Calculated properties

[G0W0@ωB97X-D3(BJ)//ωB97X-D3(BJ)] gaseous RuCl(OH), name: chloro(hydroxo)ruthenium (remark: not checked against measurements): binding energy of occupied level 1, counted from the highest, with levels of like energy grouped = 9.7 eV, binding energy of occupied level 2, counted from the highest, with levels of like energy grouped = 9.7 eV, binding energy of occupied level 3, counted from the highest, with levels of like energy grouped = 10.0 eV, binding energy of occupied level 4, counted from the highest, with levels of like energy grouped = 10.4 eV, binding energy of occupied level 5, counted from the highest, with levels of like energy grouped = 11.2 eV, binding energy of occupied level 6, counted from the highest, with levels of like energy grouped = 11.7 eV
[HSE06-D3(BJ)//r2SCAN+rVV10] germanium (100)-(2×1) surface, dimer dangling bonds each saturated by one H, reaction Ge-H* + Ti(NMe2)4 → Ge-NMe2* + TiH(NMe2)3 (ligand's swap with surface hydrogen), 1.28 nm² cell (remark: not checked against measurements): adsorption energy before reaction (negative if bound) = -0.82 eV, reaction energy from separated reactants to separated products = 0.79 eV, energy of reaction from isolated reactants to adsorbed products, before any product desorbs = -0.01 eV, product desorption energy = 0.80 eV
[r2SCAN] Mg-doped m-Hf0.5Zr0.5O2 (P21/c), 6.25 cat% Mg, with 3.12% compensating O vacancies, clamped to the polar phase's (111) plane at -2% biaxial strain, in its own lowest orientation, one quasi-random Hf15Zr15Mg2O62 cell (remark: not checked against measurements; the monoclinic phase is strongly distorted): mean strain-clamped static permittivity, electronic plus ionic = 21.3, low-frequency clamped dielectric constant normal to the film, long axis at about 55° and twofold axis at about 55° to the normal, normal within its acute angle = 20.8, mean electronic dielectric constant = 4.58, smallest principal static relative permittivity, strain-clamped = 16.7, intermediate principal value of the clamped static dielectric tensor = 21.1, ε_max^S (static, largest principal value) = 26.2
[r2SCAN+rVV10] Si28B6P4O75 model of BPSG with three B and two P for every 14 Si, reaction P=O + H2 → P(H)-OH of one molecule with one P=O bond, at one 1.46 Å bond picked for a low transition state, with the attacked P bonded to O at 1.46, O at 1.55, O at 1.57 and O at 1.57 Å, and the double bond's O to 1 P, before the molecule comes (remark: the glass is a bond-switching model): partial charge of the attacked phosphorus from Bader analysis = 3.77 e, Bader charge on the O atom of the double bond = -1.48 e
[r2SCAN+rVV10] zinc-blende-structure ZnS(110), clean, etch step CHF3(g) → CHF2 (on 1 S) + F (on 1 Zn) (CHF3 breaking its C-F bond), 1.22 nm² cell: r(F-C) at the TS, bond broken = 2.03 angstrom, lower bound on the magnitude of the transition-state imaginary frequency = 448 1/cm
[HSE06 on r2SCAN geometries] amorphous Ga-Zn oxide (Ga:Zn = 1:5), O atom (bonded to 1 Ga and 3 Zn; 3.45 Å from the defect) at an O vacancy holding one H (charge -1; as H on metal; the missing O was bonded to 4 Zn; nearest metals Zn at 1.6 Å, Zn at 1.8 Å, Zn at 2.1 Å, Zn at 2.3 Å and Zn at 3.1 Å) (remark: such values missed their lab check; a learned potential made the glass; it may ionize in a larger cell; metals trap two of the electrons, and in HSE06 such forms are almost never as stable as charge +1): C_Q (e²qQ/h) of ¹⁷O = 3.55 MHz
[HSE06] 4H-SiC (P6_3mc, hexagonal), pair made of vanadium incorporated on the silicon sublattice and sulfur incorporated on the carbon sublattice, in its lowest form at each charge (remark: not checked against measurements): formation energy change ΔE_form at the VBM for defect charge +1 and a -1.5% hydrostatic change in cell volume = 285 meV, formation energy change ΔE_form at the VBM for defect charge +1 and a +1.5% hydrostatic change in cell volume = -279 meV, strain-induced shift in formation energy under -2% in-plane biaxial strain on (001), q = +1, EF = E_VBM = 977 meV, strain-induced shift in formation energy under +2% in-plane biaxial strain on (001), q = +1, EF = E_VBM = -781 meV, E_form(ε = -1%) − E_form(ε = 0), uniaxial σ ∥ [100], q = +1, EF = EV, lowest-energy orientation = 239 meV, E_form(ε = +1%) − E_form(ε = 0), uniaxial σ ∥ [100], q = +1, EF = EV, lowest-energy orientation = -143 meV
[transition-state theory with Eckart tunneling on PW6B95-D3(BJ)//ωB97X-D3(BJ)] gas-phase ligand exchange between InCl3 and SiH(CH3)3 to form InHCl2 and SiCl(CH3)3 (remark: not checked against measurements): log10 of the bimolecular rate constant in cm³/(molecule·s) at 100 °C (high-pressure limit) = -21.4, log10 of the bimolecular rate constant in cm³/(molecule·s) at 200 °C (high-pressure limit) = -19.9, log10 of the bimolecular rate constant in cm³/(molecule·s) at 300 °C (high-pressure limit) = -19.0, log10 of the bimolecular rate constant in cm³/(molecule·s) at 400 °C (high-pressure limit) = -18.3
[DD-PBE0 on HSE06 geometries] monoclinic ZrO2 (P2_1/c, monoclinic), Sc_Zr–Nb_Zr complex, charge +1, spin 1/2, about C1 symmetry, nucleus: Nb with 7 O at 1.87 to 2.32 Å, part of the defect, 4.27 Å from the atom with the most spin (remark: not checked against measurements; a lower, rearranged state exists): ⁹³Nb quadrupolar coupling constant (CQ) = -60.4 MHz
[r2SCAN] Cl diffusion along the Σ11 (113)[1-10] symmetric tilt grain boundary in fcc Ir (remark: this method missed its lab check): total activation energy for diffusion along [1-10] = 2.40 eV, total activation energy for diffusion along [33-2] = 3.24 eV, activation energy difference relative to bulk diffusion, along the easiest direction = -0.79 eV, Qgb − Qv + E_seg (minimum over directions, E_seg < 0 for segregation) = -1.82 eV
[r2SCAN-D4//ωB97X-D3(BJ)] the gas-phase dissociative ionization e⁻ + CoH(cod) → CoH + cod⁺ + 2 e⁻, cod: 1,5-cyclooctadiene (remark: not checked against measurements; a ground state's spin is unsure): 0 K thermochemical limit for the reaction = 10.31 eV
[r2SCAN] amorphous In-Ga oxide (In:Ga = 1:5), Ga atom (neighbours O at 1.88, 1.91, 1.94, 1.95 and 2.04 Å; nearest metal Ga at 3.13 Å), defect-free, quenched sample 3 (remark: not checked against measurements; a learned potential made the glass): initial-state contribution to the Ga 1s binding energy shift from the average over Ga atoms in the defect-free film = 0.01 eV
[LDA on rescaled PBEsol geometries] Rh (Fm-3m, cubic), crystal surface cut parallel to the (7 7 -1) plane, unreconstructed, vicinal to (110) (remark: not checked against measurements): WF = 5.0 eV
[G0W0@ωB97X-D3(BJ)//ωB97X-D3(BJ)] gaseous BF3(OH2), name: aquatrifluoroboron: binding energy of occupied level 1, counted from the highest, with levels of like energy grouped = 14.6 eV, binding energy of occupied level 2, counted from the highest, with levels of like energy grouped = 14.6 eV, binding energy of occupied level 3, counted from the highest, with levels of like energy grouped = 15.2 eV, binding energy of occupied level 4, counted from the highest, with levels of like energy grouped = 15.8 eV, binding energy of occupied level 5, counted from the highest, with levels of like energy grouped = 16.7 eV, binding energy of occupied level 6, counted from the highest, with levels of like energy grouped = 18.5 eV
[CCSD(T)//ωB97X-D3(BJ)] the gas-phase ion-pair formation e⁻ + Si(NMe2)(OH) → Si(OH)⁻ + NMe2⁺ (rearranged) + e⁻ (remark: not checked against measurements): 0 K thermochemical limit for the reaction = 9.38 eV
[transition-state theory on rev-vdW-DF2//r2SCAN+rVV10] OH-terminated α-cristobalite SiO2(101) with 4.9 OH nm⁻² as single silanols, reaction Y-O-H* + GaMe3 → Y-O-GaMe2* + CH4 (next cycle's ligand exchange; following O-H* + YCp3 → O-Y(C5H5)2* + CpH and then O-Y(C5H5)2* + H2O → O-Y(C5H5)(OH)* + CpH and then O-Y(C5H5)(OH)* + H2O → O-Y(OH)2* + CpH; the grafted Y is bonded to three O and one OH of the surface), 1.63 nm² cell (remark: r2SCAN+rVV10 missed its lab check on barriers; a surface group had already gained or lost an atom, unlike in the equation; the starting fragment isn't quite the equation's): log10(kf/s⁻¹) at 400 °C starting from the adsorbed pre-reaction complex = 4.5